Simulation summary

Within r2SCAN with the gap of HSE06, with independent particles, Sc3IrO6 (space group R-3) is found to have a film extinction coefficient at 248 nm of 0.29 and a film RI at 248 nm of 2.49. Within r²SCAN, InVO4 (indium orthovanadate) (space group Cmcm) is found to have a heat of formation of -2.28 eV/atom. Within r²SCAN, SrCu3Si2 (space group P6/mmm) (spin-orbit: if heavy) is found to have an ω_log (r2SCAN, with any SOC correction) of 16.0 meV, a London magnetic penetration depth of the defect-free crystal (r2SCAN plus any SOC correction) of 43 nm, a clean-limit coherence length (r2SCAN, with any SOC correction) of 372 nm, a relative spread of the superconducting gap over the Fermi surface (r2SCAN, with any SOC correction) of 77 % and an electron–phonon coupling constant times mean square phonon energy of 246.1 meV². Within r²SCAN, Bi3Te2Se (space group P-3m1) is found to have a heat of formation of -0.28 eV/atom. Within r²SCAN, Li2ZnSnS4 (space group Pmn21) is found to have a hydrostatic piezoelectric strain constant of 0.8 pC/N, a lowest principal piezoelectric d coefficient (E ∥ polar axis) of -4.3 pC/N, a maximum shear-mode piezoelectric charge coefficient of 9.6 pC/N and a max. thickness-shear k² of 2.6 %. KCuZrS3 (space group Cmcm) was studied in a fit to the RPA's screening (on r2SCAN's bands), where its screening wavenumber equals 1.26 Å⁻¹. Ti3MoAl2 (space group P-3m1) was studied in r²SCAN, where its shear modulus μ equals 76 GPa and its E-modulus equals 194 GPa. Within r²SCAN, Mg3ZnO4 (space group Pmn21) is found to have a crystallographic density D_x of 3.56 g/cm³, a ΔE vs. competing phases of 82 meV/atom and an E_coh of 4.80 eV/atom. MgZnTeSe (space group P3m1) was studied in HSE, where its calculated E_g (direct) equals 2.54 eV and its calculated fundamental gap including spin–orbit effects equals 2.25 eV. Ti3Si2 (space group P4/mbm) was studied in r2SCAN with the coupling to phonons, where its Sommerfeld coefficient γ (r2SCAN, SOC-corrected where applicable) equals 11.18 mJ/(mol K²). Within r2SCAN+rVV10, AgCd2AlSe4 (101) (space group I-42m) is found to have a surface energy of 0.52 J m⁻². Within HSE, Hg2ZnSe3 (space group Cc) is found to have a volume of 27.1 A^3/atom.